{"formula": "CdZn2Cl6", "sg": "C2/c, monoclinic", "xc": "r2SCAN+rVV10", "computed energy band gap [eV]": 4.25}
{"formula": "Mg2MnVN4", "sg": "Pmn21, orthorhombic", "xc": "HSE06", "computed energy band gap [eV]": 0.00}
{"formula": "NaCaBiO3", "sg": "C2/c", "xc": "HSE06", "computed energy band gap [eV]": 3.08}
{"formula": "Rb2Li14Pd3O14", "sg": "Immm", "xc": "HSE06", "computed energy band gap [eV]": 2.84}
{"formula": "Cu(HSeO3)2", "sg": "P21/c, monoclinic", "xc": "HSE06", "computed energy band gap [eV]": 4.29}
{"formula": "Hg2TeO3", "sg": "Pma2, orthorhombic", "xc": "HSE06", "computed energy band gap [eV]": 2.97}
{"formula": "Fr2RbHgF6", "sg": "Fm-3m, cubic", "xc": "HSE06", "computed energy band gap [eV]": 1.06}
{"formula": "Tl3DyBi2S6", "sg": "C2/m, monoclinic", "xc": "r2SCAN+rVV10", "remark": "4f levels left out", "computed energy band gap [eV]": 1.18}
{"formula": "Ru3P2", "sg": "P-3m1, trigonal", "xc": "HSE06", "computed energy band gap [eV]": 0.00}
{"formula": "AgBrCl", "sg": "Cm, monoclinic", "xc": "HSE06", "computed energy band gap [eV]": 0.89}
{"formula": "SrPb2SnCl8", "sg": "Pmmm, orthorhombic", "xc": "HSE06", "computed energy band gap [eV]": 3.92}
{"formula": "AuGaSb", "sg": "P-1", "xc": "HSE06", "computed energy band gap [eV]": 0.00}
{"formula": "CrRh6Zn", "sg": "P4/mmm", "xc": "r2SCAN", "computed energy band gap [eV]": 0.00}
{"formula": "C8H12F6N4O6S2Zn", "sg": "P-1, triclinic", "xc": "HSE06", "computed energy band gap [eV]": 6.24}
{"formula": "LiNp4O12", "sg": "P-1", "xc": "r2SCAN", "computed energy band gap [eV]": 0.82}
{"formula": "Li2CrVS4", "sg": "C2/m, monoclinic", "xc": "HSE06", "computed energy band gap [eV]": 1.67}